When gaseous OF2 (name: oxygen difluoride) is calculated with ωB97X-D3(BJ), the distance between the central O atom and a coordinating F atom is 1.385 Å and the F–O–F valence angle is 104 °.